Calculated properties

gas-phase reaction MoCpMe(CO)3 + NH3 → MoMe(NH2)(CO)3 + CpH
functional: transition-state theory on ωB97M-V//PBE0-D3(BJ)
remark: not checked against measurements; the barrier from the reactants' complex may be much higher
log10(k′/s⁻¹), with k′ the pseudo-first-order rate constant at 100 Pa co-reactant and 200 °C: -22.1
log10(k′/s⁻¹), with k′ the pseudo-first-order rate constant at 100 Pa co-reactant and 300 °C: -17.7
log10(k′/s⁻¹), with k′ the pseudo-first-order rate constant at 100 Pa co-reactant and 400 °C: -14.7

gas-phase reaction NbCl5 + HF → NbFCl4 + HCl
functional: transition-state theory on CCSD(T)//PBE0-D3(BJ)
remark: not checked against measurements; the barrier from the reactants' complex may be much higher
log10(k′/s⁻¹), with k′ the pseudo-first-order rate constant at 100 Pa co-reactant and 200 °C: 1.9
log10(k′/s⁻¹), with k′ the pseudo-first-order rate constant at 100 Pa co-reactant and 300 °C: 2.1
log10(k′/s⁻¹), with k′ the pseudo-first-order rate constant at 100 Pa co-reactant and 400 °C: 2.3

gas-phase reaction IrCl(PF3)2 + NH3 → Ir(NH2)(PF3)2 + HCl
functional: transition-state theory on r2SCAN-D4//PBE0-D3(BJ)
remark: not checked against measurements; the saddle lies below the separated products; the barrier from the reactants' complex may be much higher
log10(k′/s⁻¹), with k′ the pseudo-first-order rate constant at 100 Pa co-reactant and 200 °C: -2.8
log10(k′/s⁻¹), with k′ the pseudo-first-order rate constant at 100 Pa co-reactant and 300 °C: -1.9
log10(k′/s⁻¹), with k′ the pseudo-first-order rate constant at 100 Pa co-reactant and 400 °C: -1.2

gas-phase reaction BiMe3 + HF → BiMe2F + CH4
functional: transition-state theory on ωB97M-V//PBE0-D3(BJ)
remark: not checked against measurements; the barrier from the reactants' complex may be much higher
log10(k′/s⁻¹), with k′ the pseudo-first-order rate constant at 100 Pa co-reactant and 200 °C: -7.5
log10(k′/s⁻¹), with k′ the pseudo-first-order rate constant at 100 Pa co-reactant and 300 °C: -5.5
log10(k′/s⁻¹), with k′ the pseudo-first-order rate constant at 100 Pa co-reactant and 400 °C: -4.2

the gas-phase reaction Hf(NEtMe)4 + HF → HfF(NEtMe)3 + HNEtMe
functional: transition-state theory on ωB97M-V//PBE0-D3(BJ)
remark: not checked against measurements; the reactants first form a complex; a lower saddle may have been missed; the barrier from the reactants' complex may be much higher; at the collision or kT/h limit
log10(k′/s⁻¹), with k′ the pseudo-first-order rate constant at 100 Pa co-reactant and 200 °C: 6.9

gas-phase reaction Co(acac)3 + HF → CoF(acac)2 + Hacac, acac: acetylacetonato
functional: transition-state theory on ωB97M-V//PBE0-D3(BJ)
remark: not checked against measurements; the products need a change of spin; the barrier from the reactants' complex may be much higher
log10(k′/s⁻¹), with k′ the pseudo-first-order rate constant at 100 Pa co-reactant and 200 °C: -7.8
log10(k′/s⁻¹), with k′ the pseudo-first-order rate constant at 100 Pa co-reactant and 300 °C: -5.8
log10(k′/s⁻¹), with k′ the pseudo-first-order rate constant at 100 Pa co-reactant and 400 °C: -4.3

gas-phase reaction Ge(hmds)2 + HF → GeF(hmds) + SiMe3(NHSiMe3), hmds: bis(trimethylsilyl)amido
functional: transition-state theory on PBE0-D3(BJ)
remark: not checked against measurements; the reactants first form a complex; the barrier from the reactants' complex may be much higher
log10(k′/s⁻¹), with k′ the pseudo-first-order rate constant at 100 Pa co-reactant and 200 °C: 4.0
log10(k′/s⁻¹), with k′ the pseudo-first-order rate constant at 100 Pa co-reactant and 300 °C: 3.7
log10(k′/s⁻¹), with k′ the pseudo-first-order rate constant at 100 Pa co-reactant and 400 °C: 3.5

gas-phase reaction HfI4 + H2O → HfI3(OH) + HI
functional: transition-state theory on r2SCAN-D4//PBE0-D3(BJ)
remark: not checked against measurements; the barrier from the reactants' complex may be much higher
log10(k′/s⁻¹), with k′ the pseudo-first-order rate constant at 100 Pa co-reactant and 200 °C: 2.0
log10(k′/s⁻¹), with k′ the pseudo-first-order rate constant at 100 Pa co-reactant and 300 °C: 2.3
log10(k′/s⁻¹), with k′ the pseudo-first-order rate constant at 100 Pa co-reactant and 400 °C: 2.5

the gas-phase reaction ZnMe2 + NH3 → ZnMe(NH2) + CH4
functional: transition-state theory on ωB97M(2)//PBE0-D3(BJ)
remark: not checked against measurements; the barrier from the reactants' complex may be much higher
log10(k′/s⁻¹), with k′ the pseudo-first-order rate constant at 100 Pa co-reactant and 200 °C: -9.4
log10(k′/s⁻¹), with k′ the pseudo-first-order rate constant at 100 Pa co-reactant and 300 °C: -7.1
log10(k′/s⁻¹), with k′ the pseudo-first-order rate constant at 100 Pa co-reactant and 400 °C: -5.5

gas-phase reaction Sn(iPr-amd)2 + H2O → Sn(OH)(iPr-amd) + HiPr-amd, iPr-amd: N,N'-diisopropylacetamidinato
functional: transition-state theory on r2SCAN-D4//ωB97M-V
remark: not checked against measurements; the saddle lies below the separated products; the reactants first form a complex; the barrier from the reactants' complex may be much higher
log10(k′/s⁻¹), with k′ the pseudo-first-order rate constant at 100 Pa co-reactant and 200 °C: 3.3
log10(k′/s⁻¹), with k′ the pseudo-first-order rate constant at 100 Pa co-reactant and 300 °C: 3.0
log10(k′/s⁻¹), with k′ the pseudo-first-order rate constant at 100 Pa co-reactant and 400 °C: 2.9

gas-phase reaction Zn(OMe)2 + HF → ZnF(OMe) + MeOH
functional: transition-state theory on ωB97M(2)//PBE0-D3(BJ)
remark: not checked against measurements; the saddle lies below the separated products; the reactants first form a complex; the barrier from the reactants' complex may be much higher
log10(k′/s⁻¹), with k′ the pseudo-first-order rate constant at 100 Pa co-reactant and 300 °C: 6.9
log10(k′/s⁻¹), with k′ the pseudo-first-order rate constant at 100 Pa co-reactant and 400 °C: 6.3

gas-phase reaction SnMe4 + NH3 → SnMe3(NH2) + CH4
functional: transition-state theory on ωB97M(2)//PBE0-D3(BJ)
remark: not checked against measurements; the barrier from the reactants' complex may be much higher
log10(k′/s⁻¹), with k′ the pseudo-first-order rate constant at 100 Pa co-reactant and 200 °C: -16.5
log10(k′/s⁻¹), with k′ the pseudo-first-order rate constant at 100 Pa co-reactant and 300 °C: -13.0
log10(k′/s⁻¹), with k′ the pseudo-first-order rate constant at 100 Pa co-reactant and 400 °C: -10.5

the gas-phase reaction CoCp2 + NH3 → CoCp(NH2) + CpH
functional: transition-state theory on r2SCAN-D4//PBE0-D3(BJ)
remark: not checked against measurements; the saddle lies below the separated products; a ground state's spin is unsure; the products need a change of spin; the barrier from the reactants' complex may be much higher
log10(k′/s⁻¹), with k′ the pseudo-first-order rate constant at 100 Pa co-reactant and 200 °C: -10.3
log10(k′/s⁻¹), with k′ the pseudo-first-order rate constant at 100 Pa co-reactant and 300 °C: -8.0
log10(k′/s⁻¹), with k′ the pseudo-first-order rate constant at 100 Pa co-reactant and 400 °C: -6.4

gas-phase reaction Hf(OiPr)4 + H2S → Hf(OiPr)3(SH) + iPrOH
functional: transition-state theory on ωB97M(2)//PBE0-D3(BJ)
remark: not checked against measurements; the saddle lies below the separated products; the barrier from the reactants' complex may be much higher
log10(k′/s⁻¹), with k′ the pseudo-first-order rate constant at 100 Pa co-reactant and 200 °C: -0.3
log10(k′/s⁻¹), with k′ the pseudo-first-order rate constant at 100 Pa co-reactant and 300 °C: -0.1
log10(k′/s⁻¹), with k′ the pseudo-first-order rate constant at 100 Pa co-reactant and 400 °C: 0.1

the gas-phase reaction Co(MeCp)(chd) + NH3 → Co(NH2)(chd) + MeCpH, chd: 1,3-cyclohexadiene
functional: transition-state theory on PBE0-D3(BJ)
remark: not checked against measurements; the products need a change of spin; the barrier from the reactants' complex may be much higher
log10(k′/s⁻¹), with k′ the pseudo-first-order rate constant at 100 Pa co-reactant and 200 °C: -16.4
log10(k′/s⁻¹), with k′ the pseudo-first-order rate constant at 100 Pa co-reactant and 300 °C: -13.0
log10(k′/s⁻¹), with k′ the pseudo-first-order rate constant at 100 Pa co-reactant and 400 °C: -10.5

gas-phase reaction Nb(NtBu)(NEt2)3 + HF → Nb(NtBu)F(NEt2)2 + HNEt2
functional: transition-state theory on PBE0-D3(BJ)
remark: not checked against measurements; the reactants first form a complex; the barrier from the reactants' complex may be much higher
log10(k′/s⁻¹), with k′ the pseudo-first-order rate constant at 100 Pa co-reactant and 200 °C: 6.2
log10(k′/s⁻¹), with k′ the pseudo-first-order rate constant at 100 Pa co-reactant and 300 °C: 5.5
log10(k′/s⁻¹), with k′ the pseudo-first-order rate constant at 100 Pa co-reactant and 400 °C: 5.0